Computed values

orthorhombic YPt2Al5 [Immm]
functional: r2SCAN
volume: 17.8 Å³ per atom

monoclinic Na2SrHfS4 [P2/m]
functional: r2SCAN
volume: 22.7 Å³ per atom

tetragonal CuAg2Zn5 [I4/mmm]
functional: r2SCAN
volume: 14.3 Å³ per atom

rhombohedral UHTeI [R3m]
functional: r2SCAN+rVV10
volume: 26.0 Å³ per atom

cubic MgZrAu2 [Fm-3m]
functional: r2SCAN
volume: 18.7 Å³ per atom

trigonal PbMgCr2O8 [P-3m1]
functional: r2SCAN
volume: 14.6 Å³ per atom

Fe7Al3 [C2/m]
functional: r2SCAN
volume: 12.3 Å³ per atom

trigonal RbMg(SO4)2 [P-3]
functional: r2SCAN
volume: 14.8 Å³ per atom

orthorhombic LaYZr2O7 [Imma]
functional: r2SCAN
volume: 13.8 Å³ per atom

orthorhombic Ba3TaAs3O [Pnma]
functional: r2SCAN+rVV10
volume: 31.6 Å³ per atom

monoclinic Hf4Mn3Co [P2/m]
functional: r2SCAN
volume: 17.3 Å³ per atom

ScAl2B6 [P6/mmm]
functional: r2SCAN
volume: 8.9 Å³ per atom

cubic LiIn2GaF6 [Fm-3m]
functional: r2SCAN
volume: 13.7 Å³ per atom

monoclinic Rb2U2SnTe6 [C2/m]
functional: r2SCAN+rVV10
volume: 40.6 Å³ per atom

hexagonal Gd3CuAl3Ge2 [P-62m]
functional: r2SCAN
volume: 20.0 Å³ per atom

orthorhombic KNa2CrO4 [I222]
functional: r2SCAN+U
volume: 14.8 Å³ per atom

monoclinic Yb4Mn2Sn5 [C2/m]
functional: r2SCAN
volume: 25.3 Å³ per atom

triclinic Pd4Cu5Al [P-1]
functional: r2SCAN
volume: 13.1 Å³ per atom

tetragonal Rb4NpSe5 [I4]
functional: r2SCAN+rVV10
volume: 35.9 Å³ per atom

orthorhombic VFe4Ga3 [Fmmm]
functional: r2SCAN
volume: 12.4 Å³ per atom

hexagonal CaPd2Ag3 [P6/mmm]
functional: r2SCAN
volume: 19.5 Å³ per atom

tetragonal Mg4Pd5Sn [P4/mmm]
functional: r2SCAN
volume: 16.2 Å³ per atom

cubic Ba2YVO6 [Fm-3m]
functional: r2SCAN
volume: 14.1 Å³ per atom

trigonal Ca10(AsO4)6S [P-3]
functional: r2SCAN
volume: 13.9 Å³ per atom